According to r2SCAN, the near-interface C_Si centre for SiO2 on the polar faces of 4H-SiC, interface model 3 (0.8 Å into 4H-SiC from interface 1, the Si face (0001) against SiO2, site bonded to 3 C + 1 O) (remark: one site in one model; one charge is only metastable; the same calculation in HSE06 missed its lab check) has a transition level above valence band of 4H-SiC (+1/0) of -0.30 eV and a transition level above valence band of 4H-SiC (-1/-2) of 2.65 eV.